First-principles data

Crystal	System	Theory	Remark	Interaction energy at a separation of 0.9 Å [eV]	Interaction energy at a separation of 1 Å [eV]	Interaction energy at a separation of 1.1 Å [eV]	Interaction energy at a separation of 1.2 Å [eV]	Interaction energy at a separation of 1.3 Å [eV]	Interaction energy at a separation of 1.4 Å [eV]
single gas-phase pair of neutral Cd and Hg atoms	lowest electronic state found, relative to the separate atoms	scalar-relativistic r2SCAN	not checked against measurements	503.9	323.2	210.2	138.9	92.67	61.59